Computed values

1. ligand-dissociation step Ir(cyclo[CCH2CH2CHCHCH2CH2CH])* ⟶ Ir* + cyclo[CCH2CH2CHCHCH2CH2CH]* at the Ir(211) surface: harmonic transition-state theory on optB88-vdW//rev-vdW-DF2 (remark: the same calculation in rev-vdW-DF2 missed its lab check on barriers; a much lower path may exist) log₁₀ of the forward rate constant k_f (s⁻¹) at 200 °C -3.8, log₁₀ of the forward rate constant k_f (s⁻¹) at 300 °C -0.7, log₁₀ of the forward rate constant k_f (s⁻¹) at 400 °C 1.5, log10 of the reverse rate coefficient in s⁻¹ per surface site at 300 °C, for unit coverages of the reacting species 2.6
2. antiferrodistortive SrTiO3, Cu_Ti, charge -1, spin 1, about C1 symmetry, nucleus: O with 1 Ti at 1.88 Å, 1 Cu at 1.99 Å and 3 Sr at 2.65 to 2.73 Å, 1.99 Å from the atom with the most spin, mean of 3 alike: PBEsol on HSE06 geometries (remark: some of the distortion may be the host's own) isotropic hyperfine parameter a for ¹⁷O -25.1 MHz, ¹⁷O anisotropic HFCC A_aniso (A∥ = A_iso + 2A_aniso) -10.6 MHz, ¹⁷O quadrupole coupling constant -3.29 MHz, Voronoi spin population of the atom 0.129 electrons
3. *CH3CH(CH3)N + *O → *CH3C(CH3)N + *OH on Cu(111): harmonic transition-state theory on RPBE//rev-vdW-DF2 common logarithm of the rate constant of the forward reaction in s⁻¹ per site, at 200 °C and unit coverages 4.7, common logarithm of the rate constant of the forward reaction in s⁻¹ per site, at 300 °C and unit coverages 6.2, common logarithm of the rate constant of the forward reaction in s⁻¹ per site, at 400 °C and unit coverages 7.3, log10 of the reverse rate coefficient in s⁻¹ per surface site at 300 °C, for unit coverages of the reacting species -1.3
4. gas-phase reaction MoCl5(thf) → MoCl5 + THF, thf: tetrahydrofuran: CCSD(T)//PBE0-D3(BJ) bond dissociation enthalpy, ΔH_298 85.6 kJ/mol
5. clean Mo(110) surface, surface Mo atom (bonded to 10 Mo, and to N of the adsorbate; 0.1 Å above the adsorbate-free surface's top heavy atom; one of 2 alike) beside the adsorbed product of the step SiMe3* → SiMe2* + Me* (earlier: SiMe3(NMe2) dissociates at its bond to NMe2), surface concentration Γ = 0.89 nm⁻²: RPBE ΔSCF on r2SCAN+rVV10 geometries (remark: its lab check passed, but had no case like this; the product may have lower forms) BE(Mo 3d5/2) relative to the Fermi edge with single-line experimental calibration 227.75 eV, Mo 3d5/2 core-level shift with respect to the substrate line -0.14 eV
6. nitrogen incorporated in place of oxygen in the amorphous Ga2O3 network, at an O site with original Ga–O bond lengths of 1.83, 1.90 and 1.93 Å, E_F at the CBM, referenced to ½N2 and ½O2: HSE06 hybrid DFT (remark: a learned potential made the glass; not checked against measurements, and a related check on crystals missed; a single hole may be bound too weakly; one site in one model) defect formation energy, q = 0 4.57 eV
7. production of OAc⁻ plus GeCl3 by dissociative attachment of a free electron to vapor-phase GeCl3(OAc): r2SCAN-D4//ωB97X-D3(BJ) (remark: not checked against measurements) 0 K thermochemical threshold energy 0.45 eV
8. dimerized Si(100) (2×1) with a single F chemisorbed on every dimer atom, one impact of a neutral 25 eV Ar atom, incident along the normal, aimed at a point 0.1 Å from the highest atom, which is F, on a line that passes 0.11 Å from F 1.5 Å above the top and 0.60 Å from Si at the top, slab at 0 K, at the moment of the greatest force on the projectile: r2SCAN+rVV10 on r2SCAN geometries (remark: not checked against measurements; one trajectory, not a mean) potential energy change ΔE_pot from the resting slab and far-off projectile 11.47 eV